{"formula": "zinc-blende SiGe", "sg": "F-43m", "case": "(Sn_{Ge} + F_{i}) complex, an ordered alloy, charge +1, C1 but nearly Cs symmetry", "xc": "HSE06 at r2SCAN's lattice", "remark": "the defect has a further local mode, which wasn't calculated", "bond length F-Si (at the defect, 64-site cell, one k-point) [Å]": 1.671}